First-principles data

Crystal & Space group & Case & Method & Result \\
\hline
trigonal W$_2$MoCrN$_4$ & P$\bar{3}$m1 & nickel replacing chromium, 1 in every 4 substituted & PET-OMat-S (machine-learned potential) & substitution energy 1.09 eV \\
trigonal Ga$_2$AlAs$_3$(11$\bar{2}$0) surface & P3m1 & 6.1 Å thick layer & DFT-PBE & electron affinity 4.79 eV \\
rhombohedral InAlZnO$_4$(11$\bar{2}$0) surface & R3m & 4.9 Å thick layer & HSEsol & calculated band gap 2.63 eV \\
ThB6 & Pm-3m & (311) surface, 3.7 Å film & DFT-r2SCAN & surface energy 2.26 J/m2 \\
IrCoGeSi & - & (100) film, about 14 Å thick (on the ordered crystal's own axes), with Ta for the outermost Ge & DFT-PBE & density of states within about 0.2 eV of the Fermi level 0.458 states/eV per atom \\
tetragonal NaLuO$_2$(001) surface & I4$_1$/amd & 10.1 Å thick layer & DFT-PBE & ionization energy 4.36 eV \\
tetragonal Rb$_4$HCl$_3$ & P4/mmm & selenium replacing chlorine (site 1 of 2), 1 in every 12 substituted & DFT-PBEsol & lattice constant a 4.594 Å; lattice constant c 12.95 Å; mean distance from the doped site to its 6 nearest neighbours 3.286 Å; change in volume per atom 1.789 % \\
monoclinic ordered Ta$_{0.5}$Nb$_{0.5}$As$_{0.25}$P$_{0.75}$ & Cm & neutral vacancy on the phosphorus sublattice (site 3 of 3), 24-atom simulation cell, with respect to the elemental phases & DFT-r2SCAN & formation energy 4.62 eV \\
anti-rutile Ti$_2$N(001) surface & - & 4.5 Å thick layer & DFT-PBEsol & work function 3.52 eV \\
tetragonal PbSn$_4$Se$_5$(110) surface & I4/mmm & 9.0 Å thick layer & DFT-PBE & ionization energy 4.04 eV \\
IrCoAl$_2$ & - & (110)-oriented film, thickness: approx. 8 Å & DFT-PBEsol & work function 5.02 eV \\
CuAl5 & Cmmm & (100) surface, 3.9 Å film & DFT-PBEsol & work function 4.43 eV \\